Within r2SCAN, Cr on Zr's site in HfZrO4 (P-1) (an ordered alloy) is found to have a Cr local moment for q = 0 (PAW sphere) of 1.94 μB, a Cr local moment for q = -1 (PAW sphere) of 2.66 μB and a Cr local moment for q = -2 (PAW sphere) of 3.31 μB.

Interstitial Cr in Ge4Se3S (P-1) (an ordered alloy) was studied in r2SCAN+rVV10 (remark: a lower state may be missing), where its Cr local moment for q = +1 (PAW sphere) equals 3.21 μB and its Cr local moment for q = 0 (PAW sphere) equals 3.10 μB.